DFT results

Crystal & Space group & System & Method & Remark & Result \\
\hline
W & Im-3m, no. 229 & interstitial O at the 1/2⟨111⟩ 71° mixed dislocation, 1/2⟨111⟩(110) slip system, dislocation line along ⟨111⟩, one defect every 8.2 Å along the dislocation & PBEsol & - & nearest-neighbor distance of O at the dislocation core 2.05 Å; Löwdin charge on O at the dislocation core -0.57 e; core-centre distance of the minimum-energy site 2.0 Å; excess Voronoi volume of its most stable site in the clean dislocation core 9.0 % \\
SiC & F-43m & O on C's site at the antiphase boundary on (110), after sliding sideways from the ideal structure, charge 0 & r2SCAN & - & distance between oxygen and its closest atom, for O on the site nearest the fault plane 1.737 Å; shortest bond length of O in the bulk-like region away from the fault 1.884 Å; ΔV_rel at a site remote from the fault plane 0.1 Å3 \\
AlAs & F-43m & O on As's site at the antiphase boundary on (110), after sliding sideways from the ideal structure, charge +1 & r2SCAN & the charge may not stay on the guest & distance between oxygen and its closest atom, for O on the site nearest the fault plane 1.837 Å; shortest bond length of O in the bulk-like region away from the fault 1.926 Å \\